Computed values

| crystal | case | functional | remark | IAO atomic charge of arsenic in the electronic ground state [e] |
|---|---|---|---|---|
| Al2O3 on the As-terminated In0.5Ga0.5As(001) surface | As atom (bonded to 2 Ga at 2.52 Å and 2 In at 2.58 to 2.66 Å; 3.0 Å from the defect's centre; 6.8 Å into the In0.5Ga0.5As from the interface) at interstitial H (charge +1; 9.0 Å into the In0.5Ga0.5As from the interface) in a stack | HSE06 | one small model of the interface; the alloy is an ordered stand-in | -0.16 |
| coherently strained Al0.25Ga0.75As on GaAs(001) | As atom (bonded to 1 Al at 2.43 Å and 3 Ga at 2.45 to 2.46 Å; 4.0 Å from the defect's centre; 4.9 Å into the Al0.25Ga0.75As from the interface) at Ga on As's site (charge 0; spin moment 2 μB; 4.9 Å into the Al0.25Ga0.75As from the interface) in a stack | HSE06 | one small model of the interface; the alloy is an ordered stand-in | -0.13 |